## single gas-phase pair of neutral Cr atoms, ΔE = E_pair − ΣE_atom, lowest electronic state identified
scalar-relativistic r2SCAN results
remark: not checked against measurements
interatomic potential at 0.5 Å: 1049.1 eV
interatomic potential at 0.6 Å: 527.3 eV
interatomic potential at 0.7 Å: 275.3 eV
interatomic potential at 0.8 Å: 150.3 eV
interatomic potential at 0.9 Å: 84.56 eV
interatomic potential at 1 Å: 47.34 eV